DFT results

Formula & Functional & Remark & Energy required to break the bond at T = 0 K [eV] \\
\hline
the gas-phase dissociation GaH2I → GaH2 + I & ωB97M-V//ωB97X-D3(BJ) & not checked against measurements & 3.19 \\
the gas-phase dissociation MnO(OH) → MnO + OH & CCSD(T)//ωB97X-D3(BJ) & not checked against measurements & 3.74 \\
the gas-phase dissociation SiEtCl → SiCl + C2H5 & PBE0-D3(BJ)//ωB97X-D3(BJ) & not checked against measurements & 2.84 \\
reaction FeCl(CO)(g) → Fe(CO)(g) + Cl(g) & CCSD(T)//ωB97X-D3(BJ) & not checked against measurements; a ground state's spin is unsure & 4.93 \\